Calculated properties

[PBEsol] 8H-zinc sulfide (P6₃mc), at a pressure of 4 GPa: lattice constant a = 3.730 Å, lattice constant c = 24.40 Å, density = 4.402 g/cm³, mean distance to the nearest neighbour = 2.285 Å, shortest distance from S to its first shell of neighbours = 2.284 Å, longest distance from S to its first shell of neighbours = 2.289 Å [lab value: ZnS (8H, P63mc) at ambient pressure: a = 3.82, c = 24.96 Å; ZnS (phase not stated) at ambient pressure: density = 4.04 g/cm³]
[PBE+U] rhombohedral GaMn₉Mg₂O₁₆ (R3m): lattice constant a = 6.093 Å, lattice constant c = 29.89 Å